First-principles data

Within rev-vdW-DF2, Pt in place of one Si atom 5.4 Å below the Si-terminated C49-TiSi2(021) surface (axes a < c < b) (remark: this method missed its lab check on pure metals; the real surface would probably be partly covered by its own adatoms) is found to have a formation energy of substitutional Pt on the Si site (referenced to the elemental solids) of 0.40 eV.
Within r²SCAN+rVV10 on rescaled rev-vdW-DF2 geometries, one H atom replacing one Si atom 5.6 Å under the Si-terminated (021) face of ZrSi$_{2}$ (axes c < a < b, H sits at the side of the vacancy, whose formation is included) (remark: the same calculation in rev-vdW-DF2 missed its lab check on pure metals) is found to have an E$_{subst}$(H_Si) relative to ½ H$_{2}$(g) and Si(s) of 1.52 eV.
Within BEEF-vdW on rescaled rev-vdW-DF2 geometries, Ti in place of one Si atom 3.4 Å below the Si/Ti-terminated TiSi(210) surface (axes b < c < a) (remark: the same calculation in rev-vdW-DF2 missed its lab check on pure metals) is found to have a formation energy of substitutional Ti on the Si site (referenced to the elemental solids) of 2.72 eV and an impurity segregation energy, E(this site) − E(same site type 5.0 Å deep) of 0.06 eV.
Within rev-vdW-DF2, H-doped stepped Mo(321) (one dopant atom on the Mo site 2.3 Å below the surface) (H sits at the side of the vacancy, whose formation is included) (remark: this method missed its lab check on pure metals; metastable, as a structure with a displaced host atom lies over 1 eV lower) is found to have an E$_{subst}$(H_Mo) relative to ½ H$_{2}$(g) and Mo(s) of 2.56 eV and an impurity segregation energy, E(this site) − E(same site type 4.0 Å deep) of 0.05 eV.
the NiSi(010) slab with one H atom substituted at the Si site 5.0 Å below its Ni/Si-terminated surface (axes b < a < c, H sits at the side of the vacancy, whose formation is included) was studied in r²SCAN+rVV10 on rescaled rev-vdW-DF2 geometries (remark: the same calculation in rev-vdW-DF2 missed its lab check on pure metals), where its E$_{subst}$(H_Si) relative to ½ H$_{2}$(g) and Si(s) equals 1.52 eV.
In substituting for Hf in amorphous Hf$_{41}$Si$_{11}$N$_{48}$ (mean over sites) was studied in PBEsol on r²SCAN geometries (remark: not checked against measurements; a learned potential made the glass), where its E$_{sub}$ with μ_In and μ_Hf set to the bulk elements equals 3.76 eV.
Within rev-vdW-DF2, Si/Ti-terminated Ti$_{5}$Si$_{3}$(0001) with one Si atom 5.1 Å below the surface replaced by Sb (remark: this method missed its lab check on pure metals) is found to have an E$_{form}$(Sb_Si) with respect to SbH$_{3}$(g) − 3/2 H$_{2}$(g) and solid Si of -0.47 eV.